amorphous oxide with a metal composition of In:Ga:Zn = 3:2:1, O atom (bonded to 3 In at 2.08 to 2.21 Å), defect-free, quenched sample 4; r2SCAN with semicore states (remark: such values missed their lab check; a learned potential made the glass); quadrupole coupling C_Q of ¹⁷O 5.47 MHz